Computed values

formula & symmetry & system & functional & remark & result \\
\hline
Ni(111) slab with an adatom & - & reaction Ni(CO)* + CO(g) → Ni(CO)2* at the added Ni atom (originally bonded to 3 Ni), simulation cell with a 1.30 nm² cross-section parallel to the surface & rev-vdW-DF2//r2SCAN+rVV10 & not checked against measurements & reaction energy of the ligand's uptake -2.14 eV \\
bare Ru(0001) & - & band of the C-H stretch of CH3 bonded to N (the 4th highest in wavenumber of 5 such; 2 modes per cell) at the reacting site after the step Hf(NMe2)4 → Hf(NMe2)3* + NMe2*, 1.0 nm² cell & rev-vdW-DF2 & not checked against measurements; the product may have lower forms & infrared intensity (per cell, field normal to the surface) 0.1 km/mol \\
diffusion of the interstitial H along the Σ5 (210)[001] symmetric tilt grain boundary in diamond-cubic Si & - & charge 0 & DD-PBE0 & not checked against measurements; a filled level lies in the conduction band, so the defect's own charge may not be the cell's; its electronic state is unsure & migration barrier (along [1-20]) 0.63 eV; migration barrier in the easiest direction minus the bulk's -0.04 eV; migration barrier in the easiest direction minus the bulk's, plus the segregation energy -0.41 eV \\
gas-phase dissociative electron attachment e⁻ + MgCpPh → MgCp + Ph⁻ & - & - & r2SCAN-D4//ωB97X-D3(BJ) & not checked against measurements & thermochemical threshold energy at 0 K 1.99 eV \\
amorphous In-Zn oxide (In:Zn = 1:1) & - & H atom (of a hydroxyl; nearest O at 0.985 and 2.55 Å; its O has Zn at 1.99 Å (which has 4 O), Zn at 2.02 Å (5 O), Zn at 2.08 Å (4 O)) at interstitial H (charge -1; as a hydroxyl; nearest metals In at 2.2 Å, Zn at 2.3 Å, Zn at 2.3 Å, Zn at 2.5 Å and Zn at 2.8 Å) & LAK on r2SCAN geometries & such values missed their lab check, which had only other elements; a learned potential made the glass; it may ionize in a larger cell; metals trap two of the electrons, and in HSE06 such forms are almost never as stable as charge +1 & quadrupole coupling C_Q of ²H 0.244 MHz; field-gradient asymmetry η 0.02 \\
free-standing rs-ZnO(100) (bulk space group Fm-3m, thickness of 8 cation layers) & - & double-sided adsorption, 4 H$_2$O per side per (2×2) cell of 36 Å² & LDA on r2SCAN+rVV10 geometries & not checked against measurements; sensitive to the arrangement of H & magnitude of the difference between its faces' vacuum levels 0.01 eV \\
interstitial In near the interface of amorphous SiO2 on amorphous InGaZnO4 (model 2) & - & 0.6 Å into the amorphous SiO2 from interface 1, bonded to 6 O at charge +3, bonded to 6 O at charge +1, Fermi level at the VBM of amorphous InGaZnO4, against tetragonal In & HISS & one site in one model; a hybrid's energy for a metal is a doubtful reference; not checked against measurements & formation energy (charge +2) -5.06 eV; formation energy (charge +1) -2.76 eV \\
fcc Cu (perfect crystal) & - & T = 0 K, uniaxial strain along the (321) normal, lateral lattice fixed and shear held at zero, smallest cell, slip excluded & DFT (PBEsol) & not checked against measurements & ideal tensile strength (the highest normal stress) 23.4 GPa \\
bilayer of GaSe-type GaInS2 (S-Ga-In-S from the bottom) on GaSe-type GaInS2 (S-In-Ga-S from the bottom) in AbbA AbbA stacking & - & site order: bottom to top, uppercase = anion & DFT (LDA) & not checked against measurements & energy relative to AbbA BccB stacking 66.95 meV per unit cell; interlayer spacing between the facing atomic planes 3.732 Å \\
interstitial H in amorphous InGaZnO4 of low density (4.75 g/cm³) & - & 168-atom sample no. 4, Fermi level at the conduction band minimum, against ½H2 & HSE06 (relaxed in HSE06) & a learned potential made the glass; the activation energy is too high, to judge by measurements & lowest formation energy plus long-range migration barrier (charge +1) 0.27 eV \\
C diffusion along the Σ5 (210)[001] symmetric tilt grain boundary in bcc Mo & - & - & DFT (r2SCAN) & this method missed its lab check & segregation energy from its most stable site in bulk Mo (negative if bound) -2.31 eV \\
wurtzite-type GaN with magnesium substituted on 8.33% and hafnium on 8.33% of the cation sites & - & film orientation (0001), -2% biaxial strain, single quasi-random Ga$_{40}$Mg$_4$Hf$_4$N$_{48}$ supercell, lowest unconstrained path located for switching 48 formula units & DFT (PBEsol) & not checked against measurements & switching barrier 105.8 meV per formula unit \\
OH-terminated amorphous SiO$_2$ (4.1 OH nm⁻²) & - & O atom (in a molecule with no bond to the surface; bonded to C and Si; one of 2 alike) of intact adsorbed (3-aminopropyl)triethoxysilane, surface coverage 0.69 nm⁻² & r2SCAN ΔSCF on r2SCAN+rVV10 geometries & not checked against measurements; one small patch, and a learned potential made the glass; the surface is metastable, as it has a lower form & core-level O 1s binding-energy shift (relative to O bonded to C and Si in gaseous APTES) 0.42 eV \\
K interstitial in a-Ta$_{50}$C$_{25}$N$_{25}$ & - & geometry-optimized from the largest cavities, site average & DFT (r2SCAN) & a learned potential made the glass & Bader charge of K (at rest) 0.61 e; Bader volume of K (at rest) 13.6 Å³; magnetic moment of K (at rest) 0 μB; distance from K to its nearest atom (at rest) 2.47 Å \\
amorphous 5:1:3 indium-gallium-zinc oxide & - & O atom (bonded to 3 In and 1 Zn; 3.21 Å from the defect) at interstitial H (charge +1; as a hydroxyl; nearest metals In at 2.5 Å, In at 2.6 Å, Zn at 2.6 Å, In at 2.7 Å and Zn at 2.7 Å) & LAK on r2SCAN geometries & such values missed their lab check; a learned potential made the glass & quadrupole coupling C_Q of ¹⁷O 1.86 MHz \\
short-circuited Ru(0001)/wurtzite Al$_{0.67}$Sc$_{0.33}$N(0001)/Ru(0001) capacitor & - & 8 cation planes thick, ordered alloy with zigzag chains of the rarer cation, hcp Ru strained to fit the film, abrupt single-domain model, with 2/3 N added for each outermost cation at its top interface & r2SCAN+rVV10 & not checked against measurements & difference between the polarities in the two interfaces' mean electron barrier (polarized up minus down) -0.25 eV; energy difference between the polarities (polarized up minus down) -2.04 J/m²; voltage on the top electrode that makes both polarities equally stable (to first order) 0.97 V \\
amorphous oxide of In and Zn in the atomic ratio 1:5 & - & O atom (neighbours Zn at 1.94 Å (which has 4 O), Zn at 1.95 Å (3 O), Zn at 2.02 Å (4 O), Zn at 2.11 Å (4 O); 3.54 Å from the defect) at an O vacancy holding one H (charge -1; as H on metal; the missing O was bonded to 1 In and 3 Zn; nearest metals Zn at 1.9 Å, Zn at 2.0 Å, Zn at 2.1 Å, In at 2.6 Å and Zn at 3.1 Å) & DFT (r2SCAN) & such values missed their lab check; a learned potential made the glass; metals trap two of the electrons, and in HSE06 such forms are almost never as stable as charge +1 & quadrupole coupling C_Q of ¹⁷O -2.08 MHz; field-gradient asymmetry η 0.77 \\
the reaction TiCpCl3(g) + 17 AlH(CH3)2(g) → TiAl(s) + 13 Al(CH3)3(g) + 3 AlCl(g) + 7/2 H2(g) & - & - & r2SCAN+rVV10//rev-vdW-DF2 & this method missed its lab check, putting depositions too far uphill & electronic reaction energy -5.12 eV; reaction free energy with each gas at 1 bar (200 °C) -4.48 eV; reaction free energy with each gas at 1 bar (300 °C) -4.55 eV; reaction free energy with each gas at 1 bar (400 °C) -4.60 eV \\
C-type yttrium(III) oxide & - & F$_{\mathrm{O}}$–V$_{\mathrm{O}}$ center, charge 0, spin 1/2, about C1 symmetry, nucleus: F with 4 Y at 2.33 to 2.58 Å, part of the defect, 2.58 Å from the atom with the most spin & r2SCAN on HSE06 geometries & in a test radical the isotropic part was over 25% off the all-electron value & isotropic ¹⁹F hyperfine coupling a 101 MHz; axial ¹⁹F hyperfine coupling b (A∥ = a + 2b) 12.4 MHz \\
aqueous cleavage of the Si-Ge bond of Si(OH)2-Ge on an edge of a ten-atom cage cut from silicon and capped with H, as on a (100) face, with Si elsewhere (a cluster model of SiGe) by HF2⁻ & - & 3 extra explicit H2O, [etchant] = 1 M, associative pathway & r2SCAN-D4/SMD//B3LYP-D4 & this method missed its lab check; ωB97M-V's barriers for Ge and SiGe are far above those from measured etch rates & Gibbs energy barrier at 25 °C (largest rise from the reactants or any minimum reached first) 33.6 kJ/mol; log10 of the Eyring rate per bond in s⁻¹ (25 °C, 1 mol/L of etchant) 6.9 \\
TaI$_5$(a) → TaI$_4$(a) + I(a) on Si-terminated TaSi$_2$(10-12) predosed to a coverage of 7.9 Cl atoms/nm² & - & 1.53 nm² of surface per periodic cell & r2SCAN+rVV10//rev-vdW-DF2 & the same calculation in rev-vdW-DF2 missed its lab check on clean surfaces' barriers; the surface itself rearranges; the layer rearranges into a lower form than its reference; an adsorbed state may be short-lived; counts from the reactant's rearranged layer; the top may be too high, as its layer is in a higher form than the reactant's; may include a further rebuilding of the surface; only an estimate, as no saddle converged & activation barrier from the adsorbed reactant 0.93 eV \\
third transition structure along the Si–N scission pathway for the aqueous reaction of H$_2$F$_3$⁻ with silicon nitride modeled as a Si(NHSiH$_3$)$_2$(NH$_2$)-NHSiH$_3$ cluster & - & 3 further explicit waters, etchant at 1 mol/L, associative path; at this point: Si-N breaks & ωB97M-V/SMD//B3LYP-D4 & - & Si-N Wiberg bond order (bond to the leaving group) 0.12; intrinsic atomic orbital charge on the central Si 1.84 e; intrinsic atomic orbital charge on the leaving N -1.02 e \\
vapor-phase conversion of SiF$_4$ and SiH$_2$I$_2$ into SiF$_3$I and SiH$_2$FI by exchange of ligands & - & - & CCSD(T)//ωB97X-D3(BJ) & not checked against measurements & reaction enthalpy at 298 K 31.8 kJ/mol \\
CuPd & Pm-3m & under [111] uniaxial tensile stress & DFT (r2SCAN) & past the first instability in r2SCAN & strain energy (at 10% tensile strain) 67.9 meV/atom; strain energy (at 12.5% tensile strain) 97.2 meV/atom; strain energy (at 15% tensile strain) 128.2 meV/atom; strain energy (at 17.5% tensile strain) 159.9 meV/atom; strain energy (at 20% tensile strain) 191.6 meV/atom; strain energy (at 22.5% tensile strain) 222.6 meV/atom \\
a free-standing (001) film of 6 cation layers cut from polar orthorhombic (Pca21) Hf0.5Zr0.5O2 & - & polar axis c, Hf and Zr in alternate planes, 1×2 cell, with 2 × (OH⁻ added on the positive face and H⁺ added on the negative face), doped with 2 Sm for Hf and 1 O vacancy per 53 Å² cell, dopants in the outermost cation layer at the polarization's negative face & r2SCAN+rVV10 & not checked against measurements; includes a lasting rearrangement of the host & mean effective coordination number of Sm 5.35; mean bond length of Sm 2.311 Å; mean Bader charge of Sm 2.14 e; shortest distance from Sm to Sm 3.52 Å; shortest distance from Sm to O vacancy 4.18 Å; mean change in the bond vectors far from the dopants 0.01 Å \\
amorphous Ga-Zn oxide (Ga:Zn = 1:2) & - & Ga atom (bonded to 4 O at 1.83 to 1.86 Å) (the 3rd highest in coupling of 3 such), defect-free, quenched sample 4 & r2SCAN with semicore states & such values missed their lab check; a learned potential made the glass & quadrupole coupling C_Q of ⁷¹Ga -7.9 MHz \\
Si vacancy with added H near the interface of pseudomorphic Si0.5Ge0.5 on Si(001) & - & 3.4 Å from interface 1 on the Si side & DFT (r2SCAN) & one site in one model; not checked against measurements & passivation reaction energy (negative if exothermic) exchanging atoms with H2 molecules (Fermi level at mid-gap of Si0.5Ge0.5) -0.64 eV \\
reaction AlH3(N(CH3)3)* → AlH2(N(CH3)3)* + H* on Al/Cu-terminated η2-CuAl(001) (axes b < c < a) & - & - & harmonic transition-state theory on optB88-vdW//rev-vdW-DF2 & the same calculation in rev-vdW-DF2 missed its lab check on barriers & log10 of the forward rate constant in s⁻¹ (200 °C) 6.6; log10 of the forward rate constant in s⁻¹ (300 °C) 7.8; log10 of the forward rate constant in s⁻¹ (400 °C) 8.7; log10 of the backward rate constant in s⁻¹ (300 °C, per site at unit coverages) 9.0; log10 of the reaction probability per collision from the gas (300 °C) 0.0 \\
zinc-blende indium(III) phosphide & - & Sr$_{\mathrm{In}}$, defects of charge -1 at 1 × 10²⁰ cm⁻³, no scattering by free electrons or holes & HSE06 (partly with r2SCAN force constants) + T-matrix and Boltzmann transport & the same calculation in r2SCAN missed its lab check on dopants that give free carriers; the defect's scattering is probably a little low & mean phonon-defect scattering rate from the force-constant change alone (0.5 THz) 0.23 ns⁻¹; mean phonon-defect scattering rate from the force-constant change alone (1 THz) 15 ns⁻¹; mean phonon-defect scattering rate from the force-constant change alone (1.5 THz) 72 ns⁻¹; mean phonon-defect scattering rate from the force-constant change alone (2 THz) 67 ns⁻¹; mean phonon-defect scattering rate from the force-constant change alone (3 THz) 41 ns⁻¹ \\
A-lanthanum(III) oxide & - & Co$_{\mathrm{La}}$, charge -2, spin 1, about C1 symmetry, nucleus: La with 7 O at 2.36 to 2.80 Å, 4.02 Å from the atom with the most spin, mean of 2 alike & hybrid DFT (HSE06) & hardly checked against measurements for such a metal; the isotropic part lacks core polarization & principal ¹³⁹La hyperfine value (smallest in size) 2.88 MHz; principal ¹³⁹La hyperfine value (middle in size) 3.05 MHz; principal ¹³⁹La hyperfine value (largest in size) 4.24 MHz \\
Ta substituting for Ni at the Σ3 (111)[1-10] symmetric tilt grain boundary in CsCl-type NiAl & - & substituting for Ni 1.2 Å from the boundary plane, one solute atom per 0.57 nm² & DFT (r2SCAN) & not checked against measurements & segregation energy from a substitutional site in bulk NiAl (negative if bound) 0.09 eV \\
gaseous SnMe3(SiMe3) & - & name: trimethyl(trimethylsilyl)tin & G0W0@ωB97X-D3(BJ)//ωB97X-D3(BJ) & not checked against measurements & binding energy of occupied level 8 (counted from the highest, with levels of like energy grouped) 16.0 eV; binding energy of occupied level 9 (counted from the highest, with levels of like energy grouped) 21.6 eV; binding energy of occupied level 10 (counted from the highest, with levels of like energy grouped) 22.0 eV; binding energy of occupied level 11 (counted from the highest, with levels of like energy grouped) 22.1 eV; binding energy of occupied level 12 (counted from the highest, with levels of like energy grouped) 22.9 eV \\